compound & space group & system & functional & lowest q = 0 optical phonon frequency ν$_{opt}$ (minus sign if imaginary) [cm^-1] \\
\hline
anti-CdI2-type Ta$_{2}$C & - & (11$\bar{2}$0) biaxial strain, ε = +0.8% & HSE06 & 126.3 \\
Li$_{2}$GeSSe$_{2}$ & Cmc2$_{1}$, #36 & - & r²SCAN & 55.65 \\
Ga$_{2}$Rh$_{3}$Sr & P6/mmm, #191 & - & rev-vdW-DF2 & 55.84 \\
PtZrHfS$_{6}$ & P3m1, #156 & (0001) biaxial strain, ε = +0.75% & HSE06+D3(BJ) & 29.26 \\
Mg3CdSe2Te2 & R3m & - & PET-MAD-S 1.6 (machine-learned potential) & 31.90 \\
Al$_{2}$AgCuCo$_{4}$ & Cmmm, #65 & (001) biaxial strain, ε = +3% & PBEsol & -40.14 \\
chalcopyrite AgGaSe2 & I-42d & at 3 GPa & MACE-MPA-0 (machine-learned potential) & 14.67 \\
MnCuCaGe$_{2}$ & I$\bar{4}$m2, #119 & - & r²SCAN & 79.32 \\